Calculated properties

DFT-r2SCAN predicts that Hf3Al3C [Fd-3m] has an unscreened intraband plasma energy of 2.38 eV, an energy of the lowest-lying plasmon of 16.71 eV, an α_s (opaque sample) of 45 %, a T_lum (film thickness 10 nm) of 26 % and an average interband contribution to Im(ε) in the 800–2500 nm range of 39. DFT-r2SCAN gives Mn4Ir7Ge6 [Im-3m] an unscreened intraband plasma energy of 2.64 eV, an energy of the lowest-lying plasmon of 21.96 eV, an α_s (opaque sample) of 51 %, a T_lum (film thickness 10 nm) of 20 % and an average interband contribution to Im(ε) in the 800–2500 nm range of 20. DFT-r2SCAN predicts that Sc5Rh6In [Immm] has an unscreened intraband plasma energy of 3.24 eV, a smallest principal Drude plasma energy ħω_p of 3.07 eV, an energy of the lowest-lying plasmon of 11.94 eV, a negative of the ratio of the real to the imaginary part of the permittivity at 633 nm of 0.38, an α_s (opaque sample) of 43 % and a T_lum (film thickness 10 nm) of 41 %. DFT-r2SCAN predicts that LaSnGe [Cmcm] has an unscreened intraband plasma energy of 4.06 eV, a smallest principal Drude plasma energy ħω_p of 1.47 eV, an energy of the lowest-lying plasmon of 13.21 eV, an α_s (opaque sample) of 46 %, a T_lum (film thickness 10 nm) of 32 % and a hyperbolic spectral bandwidth Δ(ħω) of 0.00 eV. DFT-r2SCAN predicts that NbAl [P4/mmm] has an unscreened intraband plasma energy of 6.06 eV, a smallest principal Drude plasma energy ħω_p of 5.62 eV, an energy of the lowest-lying plasmon of 16.63 eV, a negative of the ratio of the real to the imaginary part of the permittivity at 633 nm of 0.29, an α_s (opaque sample) of 36 % and a T_lum (film thickness 10 nm) of 28 %. DFT-r2SCAN gives CaYRhGe2 [C2/m] an unscreened intraband plasma energy of 2.30 eV, a smallest principal Drude plasma energy ħω_p of 1.61 eV, an energy of the lowest-lying plasmon of 15.12 eV, an α_s (opaque sample) of 53 %, a T_lum (film thickness 10 nm) of 30 % and a hyperbolic spectral bandwidth Δ(ħω) of 0.00 eV. DFT-r2SCAN predicts that Zr2TaRu5B2 [P4/mbm] has an unscreened intraband plasma energy of 2.85 eV, a smallest principal Drude plasma energy ħω_p of 2.74 eV, an energy of the lowest-lying plasmon of 23.60 eV, an α_s (opaque sample) of 48 %, a T_lum (film thickness 10 nm) of 14 % and a hyperbolic spectral bandwidth Δ(ħω) of 0.00 eV. DFT-r2SCAN gives RhIrPt2 [Pmm2] an unscreened intraband plasma energy of 6.80 eV, a smallest principal Drude plasma energy ħω_p of 6.04 eV, a negative of the ratio of the real to the imaginary part of the permittivity at 633 nm of 1.1, an α_s (opaque sample) of 18 %, a T_lum (film thickness 10 nm) of 12 % and a hyperbolic spectral bandwidth Δ(ħω) of 0.00 eV. DFT-r2SCAN gives CaPdPt2 [R-3m] an unscreened intraband plasma energy of 3.67 eV, a smallest principal Drude plasma energy ħω_p of 1.95 eV, an energy of the lowest-lying plasmon of 9.43 eV, a negative of the ratio of the real to the imaginary part of the permittivity at 633 nm of 0.45, an α_s (opaque sample) of 35 % and a T_lum (film thickness 10 nm) of 23 %. DFT-r2SCAN gives La2Au4Al3 [Cmce] an unscreened intraband plasma energy of 2.85 eV, a smallest principal Drude plasma energy ħω_p of 2.66 eV, an energy of the lowest-lying plasmon of 12.57 eV, a negative of the ratio of the real to the imaginary part of the permittivity at 633 nm of 0.50, an α_s (opaque sample) of 35 % and a T_lum (film thickness 10 nm) of 24 %. DFT-r2SCAN gives Mg8PtGe2 [C2/m] an unscreened intraband plasma energy of 3.42 eV, a smallest principal Drude plasma energy ħω_p of 2.97 eV, an energy of the lowest-lying plasmon of 13.16 eV, an α_s (opaque sample) of 39 %, a T_lum (film thickness 10 nm) of 14 % and a hyperbolic spectral bandwidth Δ(ħω) of 0.00 eV. DFT-r2SCAN predicts that LaMg2Au4Al [R-3m] has an unscreened intraband plasma energy of 5.05 eV, a smallest principal Drude plasma energy ħω_p of 4.13 eV, an energy of the lowest-lying plasmon of 11.61 eV, a negative of the ratio of the real to the imaginary part of the permittivity at 633 nm of 0.56, an α_s (opaque sample) of 31 % and a T_lum (film thickness 10 nm) of 23 %. DFT-r2SCAN predicts that MgZr2Ru5B2 [P4/mbm] has an unscreened intraband plasma energy of 3.38 eV, a smallest principal Drude plasma energy ħω_p of 2.58 eV, an energy of the lowest-lying plasmon of 17.76 eV, an α_s (opaque sample) of 43 %, a T_lum (film thickness 10 nm) of 26 % and a hyperbolic spectral bandwidth Δ(ħω) of 0.00 eV. DFT-r2SCAN gives Y8Ru3Au2 [Cmmm] an unscreened intraband plasma energy of 2.93 eV, a smallest principal Drude plasma energy ħω_p of 2.74 eV, an energy of the lowest-lying plasmon of 11.74 eV, an α_s (opaque sample) of 46 %, a T_lum (film thickness 10 nm) of 29 % and a hyperbolic spectral bandwidth Δ(ħω) of 0.00 eV. r2SCAN+rVV10 gives YSe2S [Cmcm] an unscreened intraband plasma energy of 7.11 eV, a smallest principal Drude plasma energy ħω_p of 0.31 eV, an energy of the lowest-lying plasmon of 3.49 eV, a width of the transparent region above the plasmon frequency of 0.00 eV, a negative of the ratio of the real to the imaginary part of the permittivity at 633 nm of 4.2 and an α_s (opaque sample) of 35 %. DFT-r2SCAN predicts that TiNbMn [Imma] has an unscreened intraband plasma energy of 3.59 eV, a smallest principal Drude plasma energy ħω_p of 3.03 eV, an energy of the lowest-lying plasmon of 18.04 eV, a negative of the ratio of the real to the imaginary part of the permittivity at 633 nm of 0.04, an α_s (opaque sample) of 39 % and a T_lum (film thickness 10 nm) of 16 %.